First-principles data

formula	symmetry	case	method	remark	result	lab value
GeSi3O8	Cmmm	B(Si) (site 2 of 2), on 1 of 6 sublattice sites	GGA-PBE	-	lattice parameter a 6.135 Å; cell length b 6.196 Å; c lattice constant 5.417 Å; average distance from the impurity site to the 6 nearest atoms 1.952 Å; per-atom volume change ΔV/V_0 2.234 %	-
HfSnC2	Cm	-	PET-MAD-S 1.6 (machine-learned potential)	-	Debye temperature (elastic) 345.1 K	-
CaMg2Bi2	-	(11-20) surface slab, ~10 Å thick, outermost Bi replaced by As	LDA	-	E_vac − E_CBM 3.53 eV	-
goethite (HFeO2)	Pnma	-	GGA-PBEsol	-	maximum local spin moment 3.564 Bohr magnetons	ordered moment 4 μB (α (goethite), for Fe)
SiO2	P1	-	HSE06@PBE	-	calculated largest energy gap near the Fermi level 7.474 eV; calculated energy of the lowest unoccupied state relative to the highest occupied state 7.474 eV	SiO2 (phase not stated): band gap 9.0 eV (indirect)
YAl2InN4	P2/m	-	GGA-PBEsol	-	lattice parameter a 5.343 Å; cell length b 3.144 Å; c lattice constant 5.443 Å; crystal density 6.016 g/cm^3; avg. NN distance r_NN 2.137 Å; mean separation ⟨d⟩ between indium and its 6 closest neighbors 2.316 Å	-
B2 PdIn(110) surface	-	d_slab = 6.9 Å	GGA-PBEsol	-	density of states within about 0.2 eV of the Fermi energy 0.510 states/eV per atom	-
V2CoNiGe2	P-4m2	-	BLYP	doubtful	density of states within about 0.4 eV of the Fermi energy 0.700 states/eV per atom; spin polarisation near the Fermi level 67.61 %	-
LiAgCl2(11-20) surface	R-3m	d_slab = 3.7 Å	GGA-PBE	-	ionisation energy 7.09 eV	-
AlSb	-	(110) surface slab, ~13 Å thick, outermost Sb replaced by P	GGA-PBE	-	ionisation energy 4.92 eV	-
CaFeCoP2	I-4m2	-	LDA	-	heat of formation -0.95 eV per atom	-
MgAl2N2(11-20) surface	R-3m	d_slab = 7.6 Å	PET-OMat-S (machine-learned potential)	-	E_surf 1.85 J m-2	-